Calculated properties

When LuZr3N4 (Pm-3m) is calculated with r²SCAN (remark: without LO-TO splitting), the highest zone-center phonon frequency is 525 cm⁻¹.

When CoPt8 (I4/mmm) is calculated with EAM (force field) (remark: without LO-TO splitting), the highest zone-center phonon frequency is 194 cm⁻¹.

We ran HSE on Zr2As (I4/mmm) (+1% uniaxial strain along [001]) (remark: without LO-TO splitting) and found that its highest zone-center phonon frequency is 304 cm⁻¹.

When PdCu4Sn (F-43m) is calculated with PET-OMAD-S (machine-learned potential) (remark: without LO-TO splitting), the highest zone-center phonon frequency is 337 cm⁻¹.

We ran r²SCAN on LaLuNb2O8 (Cm) (-2% biaxial strain in the (001) plane) (remark: without LO-TO splitting) and found that its highest zone-center phonon frequency is 861 cm⁻¹.

We ran PET-OMat-S (machine-learned potential) on ZrTiSi (I4/mmm) (-1.2% biaxial strain in the (001) plane) (remark: without LO-TO splitting) and found that its highest zone-center phonon frequency is 343 cm⁻¹.

We ran r²SCAN on half-Heusler ZrRuTe (+2.4% uniaxial strain along [111]) (remark: without LO-TO splitting) and found that its highest zone-center phonon frequency is 210 cm⁻¹.

We ran Stillinger-Weber (force field) on CdHg2ZnS4 (Cm) (-1.5% uniaxial strain along [100]) (remark: without LO-TO splitting) and found that its highest zone-center phonon frequency is 430 cm⁻¹.